At the PW91 level, a neutral As-on-Al antisite defect in Al2PAs in P-4m2 (32-atom cell, from the pure elements) (remark: doubtful: it includes the strain energy of another functional's geometry) shows a defect formation enthalpy ΔHf of 2.5 eV.
According to DFT-LDA, a neutral Hf vacancy in NbHfN2 in P-3m1 (32-atom cell, from the pure elements) has a defect formation enthalpy ΔHf of 3.4 eV.
At the revPBE level, a (11-20)-oriented surface of NbNaO2 in P63/mmc (6.0 Å film) shows a WF of 1.8 eV.
According to r2SCAN meta-GGA, Si3GeSn2 in Imm2 has a formation enthalpy of 0.1 eV/atom.
At the PET-OMat-S (machine-learned potential) level, SnPbSSe in R3m shows a formation enthalpy of -0.5 eV/atom.
According to r2SCAN+D4, LiAgBi2O6 in R3 (remark: doubtful: the cell and its end members may not have kept one structure) has a ΔE_mix vs. R-3 AgBiO3 and R-3 LiBiO3 of 12.32 meV/atom.
According to DFT (PBEsol), a neutral N vacancy (site 8 of 8) in GeSi5N8 in Pm (28-atom cell, from the pure elements) (remark: doubtful: it includes the strain energy of another functional's geometry) has a defect formation enthalpy ΔHf of 5.6 eV.
At the DFT (PBEsol) level, AgAl in P4/mmm (remark: doubtful: it includes the strain energy of another functional's geometry) shows an enthalpy of mixing ΔH_mix with respect to pure Fm-3m aluminum and Fm-3m silver of -41.09 meV/atom.
According to PBE+D3(BJ), a two-dimensional crystal of W2MoS6 in Cm (2 layers) has an energy of cleavage of 0.6 J/m^2.
Measurements on PbSe (Fm-3m) find an electron affinity of 4.2 eV. According to WC, the (001) surface of rock-salt PbSe in Fm-3m (15.4 Å film) has an E_vac − E_CBM of 3.8 eV.
According to DFT (PBE), TiSiO4 in Cmmm has a directionally averaged hole effective mass (harmonic mean) of 1.911 mₑ, an arithmetic mean of the Voigt and Reuss shear moduli of 144.0 GPa and a Young's modulus (Voigt–Reuss–Hill average) of 358.7 GPa.
According to PBE+D3(BJ), a neutral Sn vacancy (site 1 of 2) in a sheet of PbSn3O4 (32-atom cell) (remark: doubtful) has an ionization potential of 5.2 eV.